DFT results

crystal, space group, method, result
triclinic C₄H₁₈Cl₆Hg₃N₂O₂S₂, P-1, r²SCAN+rVV10 shifted to the HSE06 gap, n(0) 1.87; optical dielectric constant 3.50; refractive index at 589 nm 1.92; double refraction at long wavelengths 0.118; double refraction for 589 nm light 0.133; V-number 27
MgAl2Se4, I-4, r²SCAN+rVV10 shifted to the HSE06 gap, n(0) 2.26; optical dielectric constant 5.13; refractive index at 589 nm 2.36; double refraction at long wavelengths 0.008; double refraction for 589 nm light 0.013; V-number 18
triclinic C₁₈H₁₆N₂O₆, P-1, r²SCAN+rVV10 shifted to the HSE06 gap, n(0) 1.79; optical dielectric constant 3.21; refractive index at 589 nm 1.85; double refraction at long wavelengths 0.480; double refraction for 589 nm light 0.554; V-number 18
rhombohedral LaAgPoS, R-3m, r²SCAN+rVV10 shifted to the HSE06 gap, n(0) 2.96; optical dielectric constant 8.76; refractive index at 589 nm 3.63; double refraction at long wavelengths 0.038; double refraction for 589 nm light 0.098; direct absorption onset at α = 1 μm⁻¹ 2.04 eV